Simulation summary

- the aqueous cleavage of the Ge-Ge bond of Ge(GeH3)(OH)2-GeH3 (a cluster model of germanium) by HF2⁻, 4 further explicit waters, etchant at 1 mol/L, associative path: ωB97M-V/SMD//B3LYP-D4 (remark: this method missed its lab check) ΔG_PC relative to isolated reactants (T = 25 °C) 10.0 kJ/mol
- protonolysis reaction Sn(CH₃O)₃(CH₃)(g) + CH₃OH(g) → Sn(CH₃O)₄(g) + CH₄(g): r2SCAN-D4//ωB97X-D3(BJ) (remark: the same calculation in ωB97M-V missed its lab check on activation energies) ΔH‡(298 K) relative to separated reactants on the singlet surface 97.1 kJ/mol
- non-crystalline In–Ga–Zn oxide with [In]:[Ga]:[Zn] = 1:2:1, O atom (bonded to 2 Ga and 1 Zn; 3.25 Å from the defect) at an O vacancy holding one H (charge +1; as H on metal; the missing O was bonded to 2 Ga and 1 Zn; nearest metals Ga at 1.6 Å, Zn at 2.6 Å, Ga at 2.7 Å, Ga at 2.9 Å and Ga at 3.1 Å): LAK on r2SCAN geometries (remark: such values missed their lab check; a learned potential made the glass) NQCC C_Q for ¹⁷O 5.17 MHz
- (101) face of alpha-cristobalite SiO₂ carrying 4.9 hydroxyls per square nanometre as single silanols, surface O atom (bonded to Si, and to Hf of the adsorbate; 0.3 Å below the adsorbate-free surface's top heavy atom) beside the adsorbed product of the step O-Hf(OEt)3* → O-HfH(OEt)2* + MeCH=O (earlier: Hf(OEt)4 monomer binds at O-H and loses OEt as EtOH), areal coverage of 0.61 per square nanometer: r2SCAN+rVV10 (remark: the product may have lower forms) interatomic distance between bonded O and Si atoms 1.60 angstrom, O–Hf(ads) bond length 1.96 angstrom
- gallium zinc oxide (amorphous, 1 Ga per 2 Zn), O atom (bonded to 4 Zn; to 5 Zn without the defect; 2.81 Å from the defect) at an O vacancy (charge 0; the missing O was bonded to 1 Ga and 3 Zn; nearest metals Zn at 1.6 Å, Zn at 1.7 Å, Ga at 1.8 Å, Zn at 2.3 Å and Zn at 3.5 Å): r2SCAN meta-GGA (remark: such values missed their lab check; a learned potential made the glass) NQCC C_Q for ¹⁷O 3.32 MHz, electric field gradient asymmetry parameter 0.77
- the gas-phase silylation Ni(tmeda)Cl2 + SiH4 → Ni(tmeda)(SiH3)Cl + HCl, tmeda: tetramethylethylenediamine: transition-state theory with Eckart tunneling on ωB97M-V//ωB97X-D3(BJ) (remark: not checked against measurements; needs a change of spin, so may be far slower) log10(k_∞/cm³ molecule⁻¹ s⁻¹) at 100 °C on the triplet surface -35.5, log10(k_∞/cm³ molecule⁻¹ s⁻¹) at 200 °C on the triplet surface -30.8, log10(k_∞/cm³ molecule⁻¹ s⁻¹) at 300 °C on the triplet surface -27.7, log10(k_∞/cm³ molecule⁻¹ s⁻¹) at 400 °C on the triplet surface -25.5
- (001)-oriented anatase TiO₂ after surface hydroxylation (4.7 × 10¹⁴ terminal OH groups/cm²), surface O atom (bonded to Ti, and to Zr of the adsorbate; level with the adsorbate-free surface's top heavy atom) beside reacted Zr(NMe2)4 (turned into C8H26N4Zr (with H2 from the slab, on O)), areal coverage of 0.78 per square nanometer: r2SCAN ΔSCF on r2SCAN+rVV10 geometries (remark: its lab check passed, but had no case like this; the real surface's full reconstruction is left out; other products may be lower) O 1s binding energy (referenced to the vacuum level of the adsorbate-free surface, calibrated to one measured line) 535.34 eV, E_B(O 1s) − E_B(substrate O 1s) -0.31 eV, initial-state contribution to the O 1s core-level shift relative to the substrate peak -0.55 eV, O 1s XPS shift due to final-state effects, measured from the substrate's own peak 0.24 eV
- aqueous H₃PO₄/H₃O⁺ scission of the Si-O bond of Si(OH)₂-O within the cyclic cluster Si(OH)₂O(SiH₂O)₄, a SiO₂ model, explicit solvation by 3 extra waters, 1 molar etchant in preassociated form, associative channel, distinct from the lowest channel identified: ωB97M-V/SMD//B3LYP-D4 (remark: this method missed its lab check; the vibrations don't confirm a saddle) ΔG‡ at 25 °C (maximum rise in G from the reactants or any prior minimum) 78.5 kJ/mol
- the gas-phase dissociative electron attachment e⁻ + TaCl3(OiPr)2 → TaCl3(OiPr)⁻ + OiPr: PBE0-D3(BJ)//ωB97X-D3(BJ) (remark: not checked against measurements) thermodynamic energy threshold E_thr at 0 K 2.86 eV
- c-boron nitride, O-C pair (O_N–C_B), charge state -1, Cs symmetry: PBEsol at r2SCAN's lattice ⟨d(C–N)⟩ over 2 N neighbors of the defect C 1.438 angstrom, ⟨d(O–B)⟩ over 2 B neighbors of the defect O 1.460 angstrom
- adsorbate-free W(110), band of the antisymmetric W-O stretch of O bonded to three W (2 modes per cell) at the reacting site after the step MoO2Cl2 → MoOCl2* + O*, 1.1 nm² surface cell: rev-vdW-DF2 (remark: not checked against measurements; the product may have lower forms) out-of-plane IR intensity per cell 0.4 km/mol
- C₂H₆ adsorption complex on hydroxylated rutile SnO₂(110) (4.7 terminal OH/nm², 4.7 bridging OH/nm²), molecular adsorption, coverage 0.78 nm⁻²: r2SCAN+rVV10 minimum nonbonded C(ads)···H(surf) distance 2.80 angstrom, largest change in C–H bond distance upon adsorption 0.001 angstrom, largest C-C bond length change upon adsorption 0.001 angstrom
- decomposition of SiH₃Cl* to SiH₃* + Cl* on Co/Si-terminated CoSi(100) preloaded with 8.5 Cl/nm², supercell area of 1.17 nm²: RPBE//rev-vdW-DF2 (remark: the saddle has no imaginary mode on a rigid slab; the layer rearranges into a higher form than its reference, and a lower one may exist) transition-state energy relative to the gas-phase reactant 4.83 eV
- gas-phase abstraction MoHCp(CO)3 + Cl → MoCp(CO)3 + HCl: ωB97X-D3(BJ) net atomic charge of Mo in the first product by Hirshfeld partitioning 0.32 e, interatomic distance R(Cl-H) of the newly created bond in the second product 1.28 angstrom, MBO of the newly formed Cl–H bond in product 2 0.99, q_Hirshfeld(Cl) in product 2 -0.13 e
- adsorbate-free Ru(0001), band of the symmetric C-H stretch of CH3 bonded to N (3 modes per cell) at the reacting site after the step Ta(NMe2)5 → Ta(NMe2)4* + NMe2*, 1.0 nm² surface cell: rev-vdW-DF2 (remark: not checked against measurements; the product may have lower forms) out-of-plane IR intensity per cell 160 km/mol
- Zn diffusion along the Σ17 (410)[001] symmetric tilt grain boundary in fcc Cu: r2SCAN meta-GGA (remark: this method missed its lab check) Arrhenius activation energy for diffusion along [001], including any point-defect formation term 0.66 eV, Arrhenius activation energy for diffusion along [1-40], including any point-defect formation term 1.29 eV
- ordered Ga₀.₂₅Al₀.₇₅P in P-43m, No. 215, Ge on the P site, alloy with an ordered atomic arrangement: HSE06 hybrid DFT minimum Ge–Al interatomic distance in charge state +1 2.48 angstrom, distance of the Ge atom from the lattice site, charge +1 0.07 angstrom, minimum Ge–Ga interatomic distance in charge state 0 2.41 angstrom, distance of the Ge atom from the lattice site, charge 0 0.10 angstrom
- bare Al(111) substrate, ordered monolayer of the phosphonic acid C6H7O3P (R-PO(OH)2 → RPO3H* + ½ H2, R = phenyl), 2-molecule cell, 4.84 molecules/nm²: rev-vdW-DF2 average number of bonds to the surface 2 per molecule, average O–Al bond length (molecule–surface) 1.96 angstrom
- aqueous oxidation of the Si-Si bond of Si(OH)3-SiH2PH2 (a cluster model of phosphorus-doped silicon) by H2O2, explicit solvation by 3 extra waters, 1 molar etchant, oxidation in more than one elementary step: ωB97M-V/SMD//B3LYP-D4 (remark: this method missed its lab check) ΔG‡ at 25 °C (maximum rise in G from the reactants or any prior minimum) 104.6 kJ/mol, base-10 logarithm of the per-bond Eyring rate in s⁻¹ at 25 °C and an etchant concentration of 1 mol L⁻¹ -5.5, Eyring log(k_2/M⁻¹ s⁻¹) per bond at 25 °C and infinite dilution -5.5
- aqueous reaction Si(OH)₃-NHSiH₃ + HF₂⁻ (Si–N scission, SiN_x cluster model), no further explicit solvent waters, etchant at 1 M, associative pathway: ωB97M-V/SMD//B3LYP-D4 (remark: this method missed its lab check; with so few waters the separated reactants lie too high, so the etchant seems too reactive) electronic energy of the post-reaction complex with respect to the separated reactants -106.5 kJ/mol
- (01-12) surface of GaF₃ with one extra GaF₃ unit, ligand transfer F* + Hacac → acac* + HF, which hands acac to the added Ga atom (originally bonded to 6 F), 2.01 nm² supercell: rev-vdW-DF2//r2SCAN+rVV10 (remark: r2SCAN+rVV10 missed its lab check on barriers; a bond has opened before the start, over an unknown barrier; a higher saddle may lie on the way; the barrier may be largely the molecule's release from another site) intrinsic activation energy (relative to the adsorbed reactant) 1.32 eV, relative energy of the transition state, with the separated reactants as zero -0.56 eV, E_TS − E_products(ads) 0.21 eV
- 4H-SiC in P63mc, B on C's site next to Mg on Si's site, 4H polytype, charge 0, spin 1/2, on the hexagonal site of Si and the quasi-cubic site of C, about C1 symmetry, nucleus: Si with 4 C at 1.86 to 1.89 Å, 1.86 Å from the atom with the most spin, the lower in isotropic coupling's size of 2 such: r2SCAN on HSE06 geometries (remark: this charge is never the stable one) net unpaired spin inside the atomic Voronoi polyhedron 0.000 electrons
- CH₃OH* → CH₃* + OH* on Rh(211) precovered with 5.6 Cl atoms/nm², supercell area of 1.07 nm²: optB88-vdW//rev-vdW-DF2 (remark: not checked against measurements) reaction energy E_rxn, non-interacting separate adsorbates 0.24 eV
- non-crystalline In–Ga–Zn oxide with [In]:[Ga]:[Zn] = 2:1:3, Ga atom (neighbours O at 1.81, 1.83, 1.88 and 1.98 Å; nearest metal In at 2.99 Å; 2.44 Å from the defect) at interstitial H (charge +1; as a hydroxyl; nearest metals Ga at 2.4 Å, Zn at 2.6 Å, Zn at 2.7 Å, In at 2.7 Å and Ga at 3.0 Å): r2SCAN meta-GGA (remark: such values missed their lab check; a learned potential made the glass) gallium-71 quadrupolar coupling C_Q 26.3 MHz, electric field gradient asymmetry parameter 0.50
- aluminum nitride (AlN), P on the Al site, charge -1, spin 1/2, about Cs symmetry, nucleus: Al with 4 N at 1.87 to 1.90 Å, 6.63 Å from the atom with the most spin, mean of 2 alike: DD-PBE0 on HSE06 geometries (remark: this charge is never the stable one) quadrupole coupling constant C_Q(²⁷Al) 2.03 MHz, net unpaired spin inside the atomic Voronoi polyhedron 0.002 electrons
- MoSi2 in I4/mmm, dissolved Y, rich limits set by the pure elements or spontaneous vacancies, ignoring other compounds: PBEsol on r2SCAN geometries (remark: the same calculation in r2SCAN missed its lab check; may not be converged with the cell's size; this route is in doubt) activation energy for Mo-vacancy-mediated diffusion at equilibrium under Mo-rich conditions, referenced to the most stable site 10.44 eV, equilibrium activation energy for diffusion by the Mo vacancy mechanism, relative to its most stable site (Si-rich limit) 7.56 eV
- reaction tmm* → CH2C(CH)CH2* + H* on Al-terminated Ni2Al3(10-11), tmm: trimethylenemethane: harmonic transition-state theory on r2SCAN+rVV10//rev-vdW-DF2 (remark: the same calculation in rev-vdW-DF2 missed its lab check on barriers) log₁₀ of the forward rate constant k_f (s⁻¹) at 200 °C -6.8, log₁₀ of the forward rate constant k_f (s⁻¹) at 300 °C -3.3, log₁₀ of the forward rate constant k_f (s⁻¹) at 400 °C -0.8, log10 of the reverse rate constant in s⁻¹ at 300 °C, per site at unit coverages -1.6
- indium gallium oxide (amorphous, 1 In per 5 Ga), O atom (neighbours Ga at 1.84 Å (which has 4 O), Ga at 1.90 Å (5 O), Ga at 2.00 Å (5 O)), quenched, defect-free, sample ID 2, 1 eV broadening applied, energy calibrant: measured ZnO peak: r2SCAN with a full core hole (remark: such values missed their lab check; a learned potential made the glass) O K-edge absorption onset at a cross section of 0.25 Mb 532.90 eV, intensity-weighted mean energy of the O K-edge absorption (528–548 eV) 538.85 eV, energy position of peak 1 of 2 in the O K-edge X-ray absorption near-edge structure 534.8 eV, O K-edge XAS peak position (peak 2 of 2) 537.9 eV
- indium(III) phosphide (InP), P-P pair (P_In–P_In), charge 0, atom: In with 4 P at 2.54 to 2.64 Å, 3.9 Å from the defect: HSE06 ΔSCF on r2SCAN geometries (remark: such values missed their lab check, which had only other elements; one k-point can split like atoms by about 0.3 eV) binding-energy shift of the In 3d photoemission peak from its position in the defect-free material 0.23 eV
- PF3 adsorbed on Ni/Si-terminated NiSi(010) (axes b < a < c): optB88-vdW//rev-vdW-DF2 (remark: the same calculation in rev-vdW-DF2 missed its lab check on binding energies) G_ads (harmonic), 10 Pa, 200 °C 0.22 eV, G_ads (harmonic), 10 Pa, 300 °C 0.46 eV, G_ads (harmonic), 10 Pa, 400 °C 0.71 eV
- diamond-cubic Ge in Fd-3m, S on Ge's site next to Si on Ge's site, at the measured lattice, charge +1, spin 1/2, about Cs symmetry, nucleus: Ge with 4 Ge at 2.44 to 2.45 Å, 6.09 Å from the atom with the most spin, mean of 2 alike: PBEsol on HSE06 geometries net unpaired spin inside the atomic Voronoi polyhedron 0.018 electrons
- zero-bias MIM junction of FE ZrO₂(001) (Pca2_1) with Mo(110) on both sides, 8 cation planes thick, bcc Mo strained to fit the film, abrupt single-domain model, polarization counted from cubic fluorite, with 1/2 O added and 1/2 H added for each outermost cation at its top interface, polarized toward the top interface: LDA on r2SCAN+rVV10 geometries (remark: not checked against measurements) out-of-plane internal field E_int in the film (positive if parallel to the polarization) -0.4 MV/cm